Computed values

1. amorphous phase of Nb<sub>2</sub>O<sub>5</sub>, one H2 molecule, at one cell's bottleneck, in a ring of 5 Nb and 5 O atoms, centred 1.75 Å from the nearest atom of the undisturbed glass, closest contact H to O 2.12 Å: rev-vdW-DF2 on r²SCAN+rVV10 geometries (remark: not checked against measurements; a learned potential made the glass) barrier to permeation (highest point of the easiest path through the glass, relative to the free gas) 1.08 eV, barrier to diffusion (highest point of the easiest path through the glass, relative to the lowest site) 1.19 eV
2. amorphous phase of SiO<sub>2</sub>, one CH4 molecule, at one cell's bottleneck, in a ring of 7 Si and 7 O atoms, centred 2.02 Å from the nearest atom of the undisturbed glass, closest contact H to O 1.96 Å: rev-vdW-DF2 on r²SCAN+rVV10 geometries (remark: not checked against measurements; a learned potential made the glass) barrier to permeation (highest point of the easiest path through the glass, relative to the free gas) 1.51 eV, barrier to diffusion (highest point of the easiest path through the glass, relative to the lowest site) 1.73 eV
3. organosilicate glass (SiCOH) with two methyl groups to three Si (modelled as Si27C18O45H54), one HF molecule, at one cell's bottleneck, centred 1.49 Å from the nearest atom of the undisturbed glass, closest contact H to O 1.56 Å: r²SCAN on r²SCAN+rVV10 geometries (remark: not checked against measurements; the glass is a bond-switching model; what the saddle joins is unconfirmed; a lower path may be missing; the top is approximate, as no saddle converged) barrier to permeation (highest point of the easiest path through the glass, relative to the free gas) 0.05 eV, barrier to diffusion (highest point of the easiest path through the glass, relative to the lowest site) 0.47 eV
4. B/P co-doped amorphous silica (3 B and 2 P per 14 Si, Si<sub>28</sub>B<sub>6</sub>P<sub>4</sub>O<sub>75</sub> supercell), one CH4 molecule, at one cell's bottleneck, centred 2.88 Å from the nearest atom of the undisturbed glass, closest contact H to O 2.45 Å: PBE0-D3(BJ) on r²SCAN+rVV10 geometries (remark: not checked against measurements; the glass is a bond-switching model; bonds of the glass change; the gas only turns or shifts at the saddle; counted from a lower form of the glass) barrier to permeation (highest point of the easiest path through the glass, relative to the free gas) 1.04 eV, barrier to diffusion (highest point of the easiest path through the glass, relative to the lowest site) 1.31 eV
5. amorphous silicon oxyfluoride (SiOF) whose F atomic fraction is 7% (represented by Si<sub>36</sub>F<sub>8</sub>O<sub>68</sub>), one HCl molecule, at one cell's bottleneck, in a ring of 8 Si and 8 O atoms, centred 2.35 Å from the nearest atom of the undisturbed glass, closest contact H to O 1.61 Å: rev-vdW-DF2 on r²SCAN+rVV10 geometries (remark: not checked against measurements; the glass is a bond-switching model) barrier to permeation (highest point of the easiest path through the glass, relative to the free gas) 0.52 eV, barrier to diffusion (highest point of the easiest path through the glass, relative to the lowest site) 0.93 eV
6. amorphous Si4O5N2, one triplet O2 molecule, at one cell's bottleneck, in a ring of 6 Si, 1 N and 5 O atoms, centred 2.01 Å from the nearest atom of the undisturbed glass, closest contact O to O 2.48 Å: PBE0-D3(BJ) on r²SCAN+rVV10 geometries (remark: not checked against measurements; a learned potential made the glass; the search can miss sites where the gas takes an electron or reacts) barrier to permeation (highest point of the easiest path through the glass, relative to the free gas) 1.46 eV, barrier to diffusion (highest point of the easiest path through the glass, relative to the lowest site) 1.68 eV
7. H-free amorphous silicon oxycarbide with 9 at.% C (Si<sub>42</sub>C<sub>10</sub>O<sub>64</sub> model), one HF molecule: r²SCAN+rVV10 (remark: not checked against measurements; the glass is a bond-switching model; for the intact gas, which may also react with the glass; in some cells a lower path may be missing, or one of the path's saddles is unconfirmed, so the barrier may be too low) barrier to permeation (highest point of the easiest path through the glass, relative to the free gas, median over 5 cells) -0.21 eV, barrier to permeation with zero-point energy (highest point of the easiest path through the glass, relative to the free gas, median over 5 cells) -0.14 eV, barrier to diffusion (highest point of the easiest path through the glass, relative to the lowest site, median over 5 cells) 0.38 eV, barrier to diffusion with zero-point energy (highest point of the easiest path through the glass, relative to the lowest site, median over 5 cells) 0.38 eV
8. hydrogenated amorphous silicon nitride (SiN:H) with 20% H (modelled as Si44N62H26), one NH3 molecule, at one cell's bottleneck, in a ring of 7 Si and 7 N atoms, centred 1.45 Å from the nearest atom of the undisturbed glass, closest contact H to H 1.67 Å: rev-vdW-DF2 on r²SCAN+rVV10 geometries (remark: not checked against measurements; the glass is a bond-switching model; bonds of the glass change; for the intact gas, which may also react with the glass; a lower path may be missing) barrier to permeation (highest point of the easiest path through the glass, relative to the free gas) 2.68 eV